1. monoclinic La4B2N5 in C2/m: DFT-r2SCAN formation energy -1.53 eV per atom
2. triclinic VK2Se2S in P-1: r2SCAN+rVV10 formation energy -1.29 eV per atom
3. orthorhombic Ga8Ir3Tm3 in Immm: DFT-r2SCAN formation energy -0.74 eV per atom
4. Pd2RhSn in I-4m2: DFT-r2SCAN formation energy -0.37 eV per atom
5. hexagonal Pt6Ca2Si3 in P-62m: DFT-r2SCAN formation energy -0.94 eV per atom
6. monoclinic Pu2Na3SbSe6 in C2/m: r2SCAN+rVV10 formation energy -1.42 eV per atom
7. NH4N2SO2F5 in P21/m: r2SCAN+rVV10 formation energy -0.92 eV per atom
8. orthorhombic Ag6La5Ca in Cmmm: DFT-r2SCAN formation energy -0.27 eV per atom
9. hexagonal Sn3Hf5O in P63/mcm: DFT-r2SCAN formation energy -0.93 eV per atom
10. orthorhombic La2Te4SeS in Amm2: r2SCAN+rVV10 formation energy -1.46 eV per atom
11. monoclinic Ga3Mo4Zr2C3 in C2/c: DFT-r2SCAN formation energy -0.46 eV per atom
12. Au2ZrGa in I4/mmm: DFT-r2SCAN formation energy -0.47 eV per atom